Computed values

At the HSE06 level, the manganese–hydrogen complex (Mn(Ga)–H(i)) in wurtzite GaN (charge 0, spin 5/2, about C3v symmetry, nucleus: Ga with 4 N at 1.94 to 1.99 Å, 4.46 Å from the atom with the most spin) shows a quadrupole coupling eQVzz/h of ⁶⁹Ga of 9.91 MHz, a field-gradient asymmetry η of 0.00, a net spin on the atom (in its Voronoi cell) of 0.013 electrons, a net s spin on the atom (in its PAW sphere) of 0.004 electrons, a net p spin on the atom (in its PAW sphere) of 0.008 electrons and a net d spin on the atom (in its PAW sphere) of 0.001 electrons.

At the r2SCAN on HSE06 geometries level, the carbon–chlorine complex (C(O)–Cl(O)) in monoclinic Ga2O3 (charge 0, spin 1/2, on the O site with 3 Ga at a mean 1.91 Å and the O site with 4 Ga at a mean 2.01 Å, about Cs symmetry, nucleus: Ga with 4 O at 1.95 to 2.14 Å, 1 C at 1.97 Å and 1 Cl at 2.48 Å, 1.97 Å from the atom with the most spin, mean of 2 alike) (remark: this charge is never the stable one) shows a quadrupole coupling eQVzz/h of ⁶⁹Ga of -51.2 MHz and a net spin on the atom (in its Voronoi cell) of 0.002 electrons.